| crystal | symmetry | case | theory | remark | result |
|---|---|---|---|---|---|
| Mn2PtSn | No. 216 | - | PBEsol+DMFT | not the ground state | largest local d moment surviving at long times in the paramagnet 3.792 Bohr magnetons; largest instantaneous d-electron local moment 3.898 Bohr magnetons |
| Sc2CoGa | No. 123 | - | PBEsol+DMFT | - | largest local d moment surviving at long times in the paramagnet 0.421 Bohr magnetons; largest instantaneous d-electron local moment 1.482 Bohr magnetons; quasiparticle mass enhancement 1/Z 1.517 |
| MnFeZn4 | No. 123 | +1.6% uniaxial strain along [100] | PBEsol+DMFT | - | largest local d moment surviving at long times in the paramagnet 3.196 Bohr magnetons; largest instantaneous d-electron local moment 3.401 Bohr magnetons |
| TiAlC2 | No. 187 | - | PBEsol+DMFT | - | largest local d moment surviving at long times in the paramagnet 0.000 Bohr magnetons; largest instantaneous d-electron local moment 1.457 Bohr magnetons; quasiparticle mass enhancement 1/Z 1.010 |
| Mn2FeGa | No. 216 | -2% biaxial strain in the (001) plane | PBEsol+DMFT | - | largest local d moment surviving at long times in the paramagnet 2.882 Bohr magnetons; largest instantaneous d-electron local moment 3.211 Bohr magnetons |
| niobium monoxide | No. 129 | - | PBEsol+DMFT | - | largest local d moment surviving at long times in the paramagnet 0.122 Bohr magnetons; largest instantaneous d-electron local moment 1.582 Bohr magnetons; quasiparticle mass enhancement 1/Z 1.118 |
| Sr2Cr2OSe2F2 | I4/mmm | at 12 GPa | PBEsol+DMFT | - | largest local d moment surviving at long times in the paramagnet 3.797 Bohr magnetons; largest instantaneous d-electron local moment 3.877 Bohr magnetons |
| MgScMn2Al | I-4m2 | - | PBEsol+DMFT | - | largest local d moment surviving at long times in the paramagnet 1.318 Bohr magnetons; largest instantaneous d-electron local moment 2.308 Bohr magnetons; quasiparticle mass enhancement 1/Z 2.456 |
| vanadium disilicide | No. 70 | - | PBEsol+DMFT | - | largest local d moment surviving at long times in the paramagnet 0.181 Bohr magnetons; largest instantaneous d-electron local moment 1.831 Bohr magnetons; quasiparticle mass enhancement 1/Z 1.199 |
| FeB-type TiSi | Pnma | +3.38% shear strain between [100] and [010] | PBEsol+DMFT | - | largest local d moment surviving at long times in the paramagnet 0.064 Bohr magnetons; largest instantaneous d-electron local moment 1.639 Bohr magnetons; quasiparticle mass enhancement 1/Z 1.139 |
| WVS2Se2 | No. 187 | - | PBEsol+DMFT | - | largest local d moment surviving at long times in the paramagnet 0.536 Bohr magnetons; largest instantaneous d-electron local moment 1.859 Bohr magnetons; quasiparticle mass enhancement 1/Z 1.522 |
| nickel monoaluminide | No. 59 | - | PBEsol+DMFT | - | largest local d moment surviving at long times in the paramagnet 0.052 Bohr magnetons; largest instantaneous d-electron local moment 0.965 Bohr magnetons; quasiparticle mass enhancement 1/Z 1.221 |